Q: What does RPA@r2SCAN give for Ni2PtSi in I-4m2, tetragonal?
A: The enthalpy of formation is -0.38 eV atom⁻¹.

Task: estimate the PET-OMat-S (machine-learned potential) result for Ni5V in Cmmm, orthorhombic.
Answer: volume 11.0 Å³ per atom

Q: What does CAM-B3LYP give for Y2SSe2 in C2/m, monoclinic?
A: The theoretical band-gap energy is 4.96 eV.

Q: What does revTPSS give for Sn2W5V in P-4m2, tetragonal (remark: doubtful: it includes the strain energy of another functional's geometry)?
A: The enthalpy of formation is 0.17 eV atom⁻¹.